DFT results

Formula & Space group & experiment & Functional & Calculated energy gap [eV] \\
\hline
LaLuSeS₂ & Cmc2₁ & - & an optimally tuned hybrid with spin-orbit coupling & 1.74 \\
CoCrVO7 & P-1 & - & r2SCAN+U & 1.45 \\
LuFeNi & Imma & - & r2SCAN & 0.00 \\
LiSiBO₄ & C222₁ & - & DD-r2SCANH & 10.60 \\
Li2Ca3 & R-3m & - & PBE+D3 & 0.00 \\
LaAuO2 & Cmcm & - & HSE06 & 2.12 \\
NaAgPb2F11 & P-1 & - & r2SCAN & 1.08 \\
K₂PoO₃ & P31m & - & HSE06 & 4.64 \\
NaZn₄Sb₃ & P6₃/mmc & - & HSE06 & 0.00 \\
ZrV₂O₇ & R-3m & ZrV2O7 (Pa-3): optical gap 2.05 eV (ceramic, 298 K, UV-vis absorption) & r2SCAN+U & 2.90 \\
RhOF & P2₁/c & - & DD-r2SCANH with spin-orbit coupling & 1.68 \\
Ag₂SrO₂ & I4₁/amd & - & HSE06 & 2.66 \\